Simulation summary

CuF4Na2(0 1 0) in P2_1/c, slab thickness = 13.8 Å | revPBE | net magnetic moment μ 0.14 μ_B/atom
GeMoO4(0 1 0) in Cmmm, slab thickness = 13.4 Å | DFT-PBE (remark: not the ground state; doubtful) | net magnetic moment μ 0.24 μ_B/atom
FePtNi in P3m1 | DFT-r2SCAN | net magnetic moment μ 1.32 μ_B/atom
inverse Heusler Mn2RuSi in F-43m, (110) surface, 6.1 Å film | DFT-PBEsol (remark: doubtful) | net magnetic moment μ 0.97 μ_B/atom
CoFe2, thin (010)-oriented layer, approximately 8 Å thick, {110} in cubic notation, with manganese replacing the outermost iron | DFT-PBE | net magnetic moment μ 2.47 μ_B/atom
L11 CuNi(11-20), slab thickness = 6.3 Å | DFT-PBE | net magnetic moment μ 0.22 μ_B/atom
hexagonal MnCoGe in P63/mmc, (11-20) surface, 6.1 Å film | DFT-PBEsol | net magnetic moment μ 1.27 μ_B/atom
CoCu3(0 0 1) in Cmcm, slab thickness = 5.3 Å | DFT-PBEsol | net magnetic moment μ 0.43 μ_B/atom
CeTe in Fm-3m, (001) surface, 12.5 Å film | DFT-PBEsol | net magnetic moment μ 0.52 μ_B/atom
CoRh(10-10) in R-3m, slab thickness = 6.0 Å | DFT (LDA) | net magnetic moment μ 1.07 μ_B/atom
VSe2 (vanadium diselenide) in P-3m1, nanosheet, 2 monolayers | vdW-DF-cx (remark: doubtful) | net magnetic moment μ 0.00 μ_B/atom
MnPd4Zn in P2_1/m | DFT-r2SCAN (remark: not the ground state) | net magnetic moment μ 0.80 μ_B/atom